Simulation summary

## vanadium nitride (space group #187), aluminum diffusion by exchange with a vacancy, substituting for V, as a complex with a vacant V site
DFT-r2SCAN results
remark: not checked against measurements; a structure wasn't relaxed in its final electronic state; activation energies built on it missed their lab check
in-plane migration barrier, (001) plane: 2.54 eV
upper bound on the migration barrier for three-dimensional diffusion: 3.11 eV
E_saddle,max (solute hops) − E_min (solute–vacancy pair): 1.19 eV

## one added water molecule (whole or as two hydroxyls) in amorphous Ga2O3, at a site beside a void where it rests at charge 0 as two hydroxyls, with O bonded to Ga at 1.93 Å, Ga at 2.07 Å, Ga at 2.23 Å, and O bonded to Ga at 1.98 Å, Ga at 2.05 Å
HISS results
remark: a learned potential made the glass; not checked against measurements, and a related check on crystals missed; one site in one model
ΔE(molecule → 2 OH): -0.30 eV

## polar orthorhombic (Pca21) Hf0.5Zr0.5O2 with Al on 6.25% of the cation sites, compensating vacancies on 1.56% of the O sites and uncompensated vacancies on 1.56% of the O sites, stress-free, one quasi-random Hf15Zr15Al2O62 cell, uniform polarization reversal with oxygen crossing the cation planes, through Pbcm
r2SCAN+rVV10 results
V_TS per cation: 32.31 Å3
calculated bandgap (at the transition state): 1.32 eV

## the gas-phase dissociation C2HF5 → CF3 + CHF2, parent molecule: pentafluoroethane
r2SCAN-D4//ωB97X-D3(BJ) results
remark: not checked against measurements
BDE(0 K): 3.72 eV

## a-SiO2 (4.1 OH/nm²), reaction Mo(C6H6)2 → Mo(C6H6)* + C6H6, in-plane cell area 1.45 nm²
r2SCAN+rVV10 results
remark: one patch of a glass that a learned potential made; the slab has a lower form
length of the Mo-O bond created by the reaction, measured in the product: 2.34 Å

## MoSSe/WSe2 heterobilayer with AbA BaB stacking (MoSSe on top, S-Mo-Se from bottom to top), sites labeled bottom to top, uppercase for anions and lowercase for cations, strained to the same lattice parameter
HSE06 on r2SCAN+rVV10 geometries results
remark: not checked against measurements
absolute K-point VBM position (referenced to the vacuum above): -4.756 eV
contribution of layer 1 from the bottom to the valence band maximum: 100 %
contribution of layer 2 from the bottom to the valence band maximum: 0.00 %
vacuum-aligned CBM at K (top-side vacuum reference): -3.816 eV
contribution of layer 1 from the bottom to the conduction band minimum: 0.00 %
contribution of layer 2 from the bottom to the conduction band minimum: 100 %

## OH-terminated α-Al2O3(0001) with 15.3 bridging OH nm⁻², band of the bend of CH bonded to two C (mixed with the skeletal bend at CH bonded to two C and Hf; the 4th highest in wavenumber of 7 such; one mode per cell) at the reacting site after the step O-H* + Hf(MeCp)2Me(OMe) → O-Hf(MeCp)2(OMe)* + CH4, 1.4 nm² per periodic cell
r2SCAN+rVV10 results
remark: such values missed their lab check in r2SCAN+rVV10; the product may have lower forms
harmonic vibrational frequency: 959 1/cm

## the gas-phase reaction AsMe2(NEt2) → AsMe2 + NEt2
a collision-limit estimate on ωB97M-V//PBE0-D3(BJ) results
remark: not checked against measurements
common logarithm of an upper bound on the high-pressure-limit rate constant in s⁻¹ at 200 °C: -5.5
common logarithm of an upper bound on the high-pressure-limit rate constant in s⁻¹ at 300 °C: -1.1
common logarithm of an upper bound on the high-pressure-limit rate constant in s⁻¹ at 400 °C: 1.9